Computed values

Crystal & Symmetry & Case & Functional & Result \\
\hline
TiV5 & C2/m & - & GGA-PBEsol & near-Fermi-level density of states (DOS, window half-width ≈ 0.4 eV) 1.649 states/eV per atom \\
AlTa5Si2 & I4/mcm, #140 & substitutional germanium on the silicon site, 6.25% Ge substitution & HSE06 & near-Fermi-level density of states (DOS, window half-width ≈ 0.4 eV) 0.197 states/eV per atom \\
Co2NiAl & R3m & - & r²SCAN & near-Fermi-level density of states (DOS, window half-width ≈ 0.4 eV) 0.759 states/eV per atom; DOS spin polarization near EF -52.02 %; largest local magnetic moment (spin contribution) 1.976 μ_B \\
SnPtBaGe2 & I4mm, #107 & - & r²SCAN & near-Fermi-level density of states (DOS, window half-width ≈ 0.4 eV) 0.348 states/eV per atom \\